DFT results

According to r2SCAN+rVV10 + harmonic transition-state theory on rescaled r2SCAN geometries and vibrations, interstitial argon diffusion in orthorhombic SiTi (#62) (fast axis [010], p(Ar) = 1 bar, dilute-limit approximation, compound formation neglected) (remark: not checked against measurements; the small cell strains the interstitial, raising its energy; the small cell strains the saddle, raising its energy; one hop wasn't confirmed by a DFT saddle, so a barrier may be higher) has a log10 of the permeability in atoms/(m s) (100 °C) of -142.0, a log10 of the permeability in atoms/(m s) (400 °C) of -71.9 and a log10 of the permeability in atoms/(m s) (800 °C) of -39.4.

At the DFT-r2SCAN level, a complex of hydrogen at an interstitial site and a sulfur atom occupying a carbon lattice site (H_{i}–S_{C}) in 4H-CSi (4H structure, charge state +1, at the carbon site coordinated by 4 silicon atoms at 1.89 Å) (remark: such values missed their lab check) shows an initial-state C 1s binding-energy shift from the perfect crystal (mean over 2 atoms 1.9 Å from the defect's centre, the lower in value of 2 sorts there) of 0.17 eV, an initial-state C 1s binding-energy shift from the perfect crystal (one atom 1.9 Å from the defect's centre, the higher in value of 2 sorts there) of 0.38 eV, an initial-state C 1s binding-energy shift from the perfect crystal (one atom 3.6 Å from the defect's centre, the lower in value of 2 sorts there) of 0.04 eV, an initial-state C 1s binding-energy shift from the perfect crystal (mean over 2 atoms 3.6 Å from the defect's centre, the higher in value of 2 sorts there) of 0.23 eV, an initial-state C 1s binding-energy shift from the perfect crystal (mean over 3 atoms 3.7 Å from the defect's centre) of 0.56 eV and an initial-state C 1s binding-energy shift from the perfect crystal (one atom 4.8 Å from the defect's centre) of 0.57 eV.

According to DFT-r2SCAN, a complex of a nitrogen atom occupying an oxygen lattice site and a magnesium atom occupying a scandium lattice site (N_{O}–Mg_{Sc}) in cubic O3Sc2 (charge 0, C1 symmetry, atom: the defect's N, with 1 O and 3 Sc as neighbours) has a single-atom (Einstein) wavenumber (stiffest axis, with all other atoms held) of 645 cm-1, a single-atom (Einstein) wavenumber (middle axis, with all other atoms held) of 464 cm-1 and a single-atom (Einstein) wavenumber (softest axis, with all other atoms held) of 363 cm-1.

At the PBEsol + Landauer transport level, Mn at the grain boundary of a Σ3 (112)[1-10] symmetric tilt bicrystal of fcc Cu (sitting substitutionally on Cu positions, solute excess counted as 6.39 solute atoms per nm²) (remark: the same calculation in r2SCAN missed its lab check on pure metals' clean boundaries; what a magnetic solute adds depends strongly on the functional; may not be converged) shows a specific resistance of one spin channel alone (spin up) of 0.333 fΩ m² and a specific resistance of one spin channel alone (spin down) of 1.17 fΩ m².